Simulation summary

## GeN8Si2Sn3 (Pm, no. 6), +0.75% uniaxial strain along [010]
HSE06@PBE results
computed electronic band gap: 2.28 eV

## In5Sn (R32, no. 155), -2% biaxial strain in the (0001) plane
LDA results
computed electronic band gap: 0.00 eV